Within HSE06 hybrid DFT, CoPt₃Fe₄ [P1̄] is found to have a density of states within about 0.4 eV of the Fermi level of 0.326 states/eV per atom, a spin polarisation near the Fermi level of -49.28 % and a largest spin moment on one atom of 3.513 μB.
Ti7CuAl6 [P2/m] was studied in mBEEF, where its density of states within about 0.4 eV of the Fermi level equals 0.841 states/eV per atom.
Within rev-vdW-DF2, S substituting for Se (site 1 of 4) in Pt5Se8Te2 [P-1] (1 in 16) is found to have a density of states within about 0.4 eV of the Fermi level of 0.292 states/eV per atom.
Sc4AgCu [P4/mmm] was studied in DFT (PBEsol), where its density of states within about 0.4 eV of the Fermi level equals 1.318 states/eV per atom, its spin polarisation near the Fermi level equals 6.34 % and its largest spin moment on one atom equals 0.270 μB.
B2 GaCo was studied in DFT-LDA, where its density of states within about 0.4 eV of the Fermi level equals 0.632 states/eV per atom.
Ca(La) (14-fold site) in Pb₃AgLa₅ [P6₃/mcm] (1-in-20 replacement) was studied in HSE06 hybrid DFT, where its density of states within about 0.4 eV of the Fermi level equals 0.686 states/eV per atom.
HgIr₂O₆ [P3̄1m] was studied in SCAN, where its density of states within about 0.4 eV of the Fermi level equals 0.623 states/eV per atom, its spin polarisation near the Fermi level equals -1.60 % and its largest spin moment on one atom equals 0.402 μB.
Ga(Al) (9-fold site) in Al₅Pd [I4/mcm] (1-in-40 replacement) was studied in BEEF-vdW, where its density of states within about 0.4 eV of the Fermi level equals 0.286 states/eV per atom.